Simulation summary

1. N vacancy near the interface of Si3N4 on polar GaN surfaces, 1.4 Å into the GaN from interface 1, the Ga face, (0001), of GaN against Si3N4: r2SCAN (remark: one site in one model; shallow levels aren't counted; the defect moves or rebonds away from this site) lowest-energy charge state with the Fermi level at the GaN valence band edge 1 e, q(EF = E_CBM), GaN -1 e